compound	space group	case	theory	remark	result
α-cristobalite SiO2(101) with 4.9 single silanols per nm²	-	band of the rock of CH3 bonded to C (mixed with the antisymmetric Hf-O stretch of O bonded to C and Hf; the 4th highest in wavenumber of 5 such; one mode per cell) at the reacting site after the step O-H* + Hf(OiPr)4 → O-Hf(OiPr)3* + iPrOH, 1.6 nm² cell	rev-vdW-DF2	not checked against measurements; the product may have lower forms	infrared intensity (per cell, field normal to the surface) 5.0 km/mol
monoclinic HfO₂	P2₁/c, no. 14	nearest-neighbor Ca_Hf–N_O pair, lowest-energy structure taken separately for each charge	DD-r2SCAN	the supercell may bias an open shell's anisotropy; not checked against measurements	lowest principal value of the elastic dipole (positive if it expands the crystal) (charge +2, Fermi level at the valence band top) 7.8 eV; middle principal value of the elastic dipole (positive if it expands the crystal) (charge +2, Fermi level at the valence band top) 18.2 eV; highest principal value of the elastic dipole (positive if it expands the crystal) (charge +2, Fermi level at the valence band top) 18.3 eV
AlBr₂I* → AlBr₂* + I* step on Al-terminated D0₂₃-ZrAl₃(110)	-	-	harmonic transition-state theory on optB88-vdW//rev-vdW-DF2	the same calculation in rev-vdW-DF2 missed its lab check on barriers; the saddle is mainly another motion than the bond's breaking	log10 of the forward rate constant in s⁻¹ (200 °C) 11.9; log10 of the forward rate constant in s⁻¹ (300 °C) 12.0; log10 of the forward rate constant in s⁻¹ (400 °C) 12.0; log10 of the backward rate constant in s⁻¹ (300 °C, per site at unit coverages) 10.3; log10 of the reaction probability per collision from the gas (300 °C) 0.0
hydroxyl-covered (0001) face of alpha-Al₂O₃ with 15.3 bridged OH groups/nm²	-	band of the scissor of CH2 bonded to C and Ru (one mode per cell) at the reacting site after the step Ru(dmbd)(CO)3 → Ru(dmbd)(CO)2* + CO (dmbd = 2,3-dimethylbutadiene), 1.4 nm² per periodic cell	rev-vdW-DF2	not checked against measurements; the product may have lower forms	infrared intensity (per cell, field normal to the surface) 1.8 km/mol
amorphous indium-gallium oxide (1:1 In:Ga)	-	O atom (neighbours In at 2.04 Å (which has 6 O), In at 2.08 Å (7 O), In at 2.10 Å (3 O); 2.97 Å from the defect) at an O vacancy with one H 2.5 Å away (charge -1; as H on metal; the missing O was bonded to 3 In; the metals nearest to the vacant site are In at 1.6 Å, In at 1.9 Å, In at 2.2 Å, Ga at 3.2 Å and In at 3.5 Å)	r2SCAN ΔSCF	not checked against measurements; a learned potential made the glass; metals trap two of the electrons, and in HSE06 such forms are almost never as stable as charge +1; without the cell's charged background, about 0.2 eV higher per unit of positive charge	core-level O 1s binding-energy shift (relative to its element's mean in the defect-free film) -0.70 eV
amorphous gallium-zinc oxide (5:1 Ga:Zn)	-	Ga atom (with a share of the trapped electrons; neighbours O at 1.87, 1.88 and 1.91 Å; nearest metal Ga at 2.43 Å; 2.99 Å from the defect) at interstitial H (charge -1; as a hydroxyl; nearest metals Ga at 2.4 Å, Ga at 2.5 Å, Ga at 2.8 Å, Ga at 3.0 Å and Ga at 3.2 Å)	DFT-r2SCAN	a learned potential made the glass; metals trap two of the electrons; includes a lasting rearrangement of the glass	gain of s electrons in the atom's sphere (relative to the same atom without the defect) 0.08
monoclinic ZrO₂	-	nearest-neighbor La_Zr–Ta_Zr pair, charge +1, spin 1/2, about C1 symmetry, nucleus: O with 1 Ta at 2.02 Å, 1 Zr at 2.08 Å, 1 O at 2.09 Å and 1 La at 2.40 Å, 2.09 Å from the atom with the most spin	DFT-HSE06	a lower, rearranged state exists	principal ¹⁷O hyperfine value (smallest in size) 6.84 MHz; principal ¹⁷O hyperfine value (middle in size) 7.67 MHz; principal ¹⁷O hyperfine value (largest in size) -189 MHz; core-polarization part of the isotropic ¹⁷O hyperfine coupling 56.5 MHz
Ga₂O₃ in the amorphous state	-	O atom (bonded to 4 Ga at 1.96 to 2.11 Å), melt-quench model no. 7, without defects	HSE06 on r2SCAN geometries	such values missed their lab check; a learned potential made the glass	quadrupole coupling C_Q of ¹⁷O -1.27 MHz
zinc-blende GaAs	F-43m	Mg on Ga's site next to N on As's site, charge -1, C3v symmetry, local vibrational mode: the 2nd highest of 3, mainly a stretch of Mg-N	DFT-r2SCAN	-	share of the mode's kinetic energy (on the defect's N) 0.84; share of the mode's kinetic energy (on the defect's Mg) 0.14; angle of the motion from a ⟨111⟩ direction (for the defect's N) 2 degrees
elementary step BH₃* ⟶ BH₂* + H* on a Ru(0001) surface precovered with hexafluoroacetylacetonate at 1.3 nm⁻²	-	1.59 nm² cell, hfac: hexafluoroacetylacetonate	RPBE//rev-vdW-DF2	any barrier to entering the layer is left out	energy of the transition state relative to the gas-phase reactant -2.06 eV
clean MgO(100)	-	band of the antisymmetric N-C stretch of CH3 bonded to N (one mode per cell) at the reacting site after the step SiMe3(NMe2) → SiMe3* + NMe2*, 1.4 nm² per periodic cell	rev-vdW-DF2	such values missed their lab check in r2SCAN+rVV10; the product may have lower forms	harmonic wavenumber 1133 cm-1
a single Mg adatom at an A step (with a square microfacet) of Mg(0001)	-	-	transition-state theory on RPBE with r2SCAN+rVV10's prefactor	the same calculation in r2SCAN+rVV10 missed its lab check on barriers; only a scale, as the barrier is under 3 kT	rate per path of hopping on the terrace (25 °C) 3.4e+11 s⁻¹; rate per path of hopping on the terrace (100 °C) 4.3e+11 s⁻¹; rate per path of hopping on the terrace (250 °C) 5.7e+11 s⁻¹; rate per path of hopping on the terrace (400 °C) 6.6e+11 s⁻¹